Simulation summary

the gas-phase dissociative electron attachment e⁻ + Mo(EtCp)(CO)(NO) → Mo(EtCp)(CO) + NO⁻ by ωB97M-V//ωB97X-D3(BJ) (remark: not checked against measurements) => thermochemical threshold energy at 0 K 2.90 eV
gas-phase electron-impact dissociative ionization MnO3Cl + e⁻ → O⁺ + MnO2Cl + 2e⁻ by ωB97M-V//ωB97X-D3(BJ) (remark: not checked against measurements; unsure, as CCSD(T) disagrees; the double hybrid and the other functionals disagree; a ground state's spin is unsure) => thermochemical threshold energy at 0 K 16.26 eV
the gas-phase dissociative electron attachment e⁻ + InCl2 → InCl + Cl⁻ by r²SCAN-D4//ωB97X-D3(BJ) (remark: not checked against measurements) => thermochemical threshold energy at 0 K -1.52 eV
gas-phase reaction e + CaI → I⁺ + Ca + 2e by PBE0-D3(BJ)//ωB97X-D3(BJ) (remark: not checked against measurements) => thermochemical threshold energy at 0 K 13.31 eV